| compound | space group | functional | remark | formation energy from the elements [eV/atom] |
|---|---|---|---|---|
| Nb2Ru3 | I4/mmm | DFT (r2SCAN) | - | -0.2 |
| Pt4GeSi | P4/mmm | hybrid DFT (HSE06) | doubtful: it includes the strain energy of another functional's geometry | -0.7 |
| Ba4N2S | Fd-3m | PET-OMAD-S (machine-learned potential) | - | -0.9 |
| LaCu2Si | Cmcm | DFT (PBEsol) | - | -0.4 |